Computed values

r²SCAN+rVV10 predicts that monoclinic OsSbTe [P21/c] has a LTC in the direction of easiest heat flow at room temperature from the phonon Boltzmann equation at the r2SCAN level of 22.72 W/(m·K). r2SCAN predicts that wurtzite magnesium monosulfide [P63mc] has a LTC in the direction of easiest heat flow at room temperature from the phonon Boltzmann equation at the r2SCAN level of 42.24 W/(m·K).